| Compound | Space group | System | Theory | Remark | Result |
|---|---|---|---|---|---|
| ordered Hf0.5Ti1.5MoPt | I4mm | (110)-plane biaxial strain: +2.4% | GGA-PBEsol | - | lowest zone-center optical phonon frequency (negative if imaginary) 63.94 cm^-1 |
| CdTi2C | R3m | - | rev-vdW-DF2 | - | V/N 14.9 Å³ per atom |
| YCd2PO6 | R-3 | - | r2SCAN meta-GGA | - | reciprocal of the direction-averaged inverse hole effective mass 3.267 m₀ |
| ZrPt2Zn | Fm-3m | - | r2SCAN meta-GGA | - | volumetric mass density 13.70 g cm⁻³; ⟨dNN⟩ 2.781 angstrom; a-axis length 6.424 angstrom; ⟨dNN⟩ (Pt site, 8-fold coordination) 2.781 angstrom |
| MgPtP | P-6m2 | - | SevenNet-l3i5 (machine-learned potential) | - | V/N 17.8 Å³ per atom |
| In5Ga2Sb7 | I-4m2 | - | r2SCAN0 | - | calculated VBM–CBM gap 0.97 eV |
| Li2LaYSe4 | P2/m | - | MACE-MPA-0 (machine-learned potential) | without LO-TO splitting | maximum zone-center phonon frequency (no LO-TO splitting) 262 cm^-1 |
| Gd2Co5IrPt4 | Immm | - | HISS | doubtful: the cell isn't fully relaxed | DOS near EF (about ±0.4 eV) 0.317 states/eV per atom; electron spin polarization in an energy window around EF 1.32 %; highest spin moment of any atom 6.984 μB; ΔH_mix relative to GdIr3Pt2 (P6/mmm) and GdCo3Pt2 (P6/mmm) -32.61 meV atom⁻¹ |
| K2BaMoWO8 | R3m | - | CHGNet 0.3.0 (machine-learned potential) | - | highest Gamma-point phonon wavenumber of the calculated cell 854.1 cm^-1 |
| ordered Mg0.75Hg0.25S0.5Se0.25Te0.25 | Cm | - | r2SCAN meta-GGA | - | effective mass of electrons 0.19 m₀ |
| SrScIr4 | F-43m | - | HISS | - | DOS near EF (about ±0.2 eV) 0.640 states/eV per atom |
| TiTaB2 | Amm2 | - | HSE06 hybrid DFT | - | aggregate shear-wave velocity VS 4.796 km s⁻¹; θD from elastic constants 711.5 K |